{"formula": "CuMg₂O₃", "sg": "Immm", "xc": "r²SCAN+U", "calculated band gap Eg [eV]": 1.14}
{"formula": "GaCrF5", "sg": "Immm", "xc": "r²SCAN+U shifted to the HSE06 gap", "refractive index at 589 nm for light polarized along a": 1.46, "n (E ∥ b, λ = 589 nm)": 1.46, "real part of the refractive index for E ∥ c at 589 nm": 1.47}